4H-SiC, hydrogen–vacancy defect pair (H(i)–V(C)), C site with quasi-cubic stacking, spin magnetic moments of 1 μB in the +2 charge state and 0 μB in the +1 charge state, with the +2 state in a metastable atomic configuration by DD-r²SCAN (remark: one charge is never the lowest (negative U); such values missed their lab check) → ΔE_rel at q = +2, initial geometry q = +1 0.86 eV, S (q = +2, from the q = +1 geometry) 19, ħω_eff, charge state q = +2, along the +2/+1 configuration coordinate 41 meV, ΔE_rel at q = +1, initial geometry q = +2 0.84 eV, S (q = +1, from the q = +2 geometry) 18, ħω_eff, charge state q = +1, along the +2/+1 configuration coordinate 44 meV
monoclinic ZrO2, vacancy–niobium defect pair (V(Zr)–Nb(Zr)), charge -3, atom: O with 1 Nb at 1.86 Å and 1 Zr at 2.03 Å, 1.9 Å from the defect by PBEsol ΔSCF on r²SCAN geometries (remark: such values missed their lab check) → O 1s core-level shift relative to the same site in the perfect crystal -0.63 eV, O 1s XPS chemical shift vs. the mean of all oxygen sites in the defect-free crystal -0.86 eV
BN (F-43m), vacancy–carbon defect pair (V(N)–C(N)), q = +2, point group Cs by HSE06 at r²SCAN's lattice → smallest bond length r(C–B) at the defect centre 1.480 Å
bare Si(001)-2×1, band of the wag of AsH2 bonded to Si (one mode per cell) at the reacting site after the step AsH3(g) → AsH2* + H* (at the two atoms of one dimer (bare Si and bare Sn)), cell area 2.4 nm² by r²SCAN+rVV10 (remark: not checked against measurements; the product may have lower forms) → absolute IR intensity A per cell (E-field perpendicular to the surface) 5.3 km/mol